DFT results

Crystal  Space group  Case  Functional  Remark  ΔEf [eV]
rhombohedral PtNiF2  R-3m  neutral point defect F_i, 36-atom cell, chemical potentials of the pure elements  LDA  doubtful: it includes the strain energy of another functional's geometry  -2.64
tetragonal AuAg2  I4/mmm  neutral point defect v_Au, 27-atom supercell, Au-rich conditions  LDA  doubtful: it includes the strain energy of another functional's geometry  1.51
monoclinic Ca6ZnAl  C2/m  neutral point defect v_Zn, 32-atom cell, chemical potentials of the pure elements  BEEF-vdW  doubtful: it includes the strain energy of another functional's geometry  1.01
trigonal Sc2Se  P-3m1  neutral point defect v_Se, 27-atom supercell, Se-rich conditions  HSE06  doubtful: it includes the strain energy of another functional's geometry  4.19
MgPb3S2Se2  Pmm2  neutral Pb vacancy (site 1 of 3), 32-atom cell, from the pure elements  HSE06  doubtful: it includes the strain energy of another functional's geometry  2.57
Mg3Y3IrZn2  P31m  neutral Zn vacancy, 27-atom cell, from the pure elements  r2SCAN+SOC  doubtful: it includes the strain energy of another functional's geometry  1.03
monoclinic Mg2CdO3  Cc  neutral point defect v_O (site 1 of 3), 36-atom cell, chemical potentials of the pure elements  SevenNet-l3i5 (machine-learned potential)  -  3.90
USb2  P4/nmm  neutral U interstitial, 24-atom cell, U-rich  r²SCAN  doubtful: it includes the strain energy of another functional's geometry  2.30